{"compound": "Rb5NaO2Te", "space_group": "No. 123", "system": "neutral tellurium-on-sodium antisite, supercell size: 36 atoms", "method": "EV93", "total spin moment per cell [μ_B]": 1, "maximum local spin moment [μ_B]": 0.218}
{"compound": "Ba2AgSbO6(100) surface", "space_group": "No. 87", "system": "11.2 Å thin film", "method": "MS0", "remark": "doubtful: it includes the strain energy of another functional's geometry", "specific surface energy [J m-2]": 0.96}
{"compound": "Mg2HfGeO6", "space_group": "No. 146", "method": "WC", "remark": "doubtful: it includes the strain energy of another functional's geometry", "ΔHf [eV/atom]": -2.70}
{"compound": "IrPTe(001) surface", "space_group": "No. 61", "system": "18.3 Å thin film", "method": "r²SCAN+SOC", "remark": "doubtful: it includes the strain energy of another functional's geometry", "specific surface energy [J m-2]": 0.72}
{"compound": "SnPtS3Se", "space_group": "No. 12", "method": "r2SCAN", "lattice constant a [Å]": 12.51, "unit-cell parameter b [Å]": 7.276, "c-axis lattice parameter [Å]": 7.360}
{"compound": "HfTiN", "space_group": "No. 156", "system": "neutral native titanium interstitial, supercell size: 27 atoms", "method": "HISS", "D(E) averaged from about 0.4 eV below to about 0.4 eV above EF [states/eV per atom]": 0.283}
{"compound": "Ba2SrO3", "space_group": "No. 70", "system": "nitrogen on the oxygen site (site 1 of 2), substituted fraction x = 1/12", "method": "PBEsol", "substitutional energy [eV]": 5.29}
{"compound": "calcium orthovanadate", "space_group": "No. 12", "system": "tin on the vanadium site, substituted fraction x = 1/8", "method": "PBEsol", "remark": "doubtful: two programs disagree under PBEsol", "substitutional energy [eV]": 6.88}
{"compound": "ScMnFe4", "space_group": "No. 216", "system": "osmium on the iron site, substituted fraction x = 1/16", "method": "BEEF-vdW", "D(E) averaged from about 0.4 eV below to about 0.4 eV above EF [states/eV per atom]": 1.020, "spin polarization near the Fermi level [%]": -3.32, "total spin moment per cell [μ_B]": 41.07, "maximum local spin moment [μ_B]": 3.499}
{"compound": "Ir2In5", "system": "film with its surfaces parallel to the (001) planes, film thickness ~11 Å", "method": "HSE06", "computed band-gap energy [eV]": 0.00}
{"compound": "NbW2MoTe8", "space_group": "No. 156", "system": "neutral molybdenum-on-tungsten antisite (site 1 of 2), 36-atom host supercell, chemical potentials taken from the elemental phases", "method": "rVV10", "formation energy [eV]": -0.64}
{"compound": "CaHgBr2(11-20) surface", "space_group": "No. 166", "system": "14.5 Å thin film", "method": "MS-PBEl", "ionization potential (IP) [eV]": 4.65}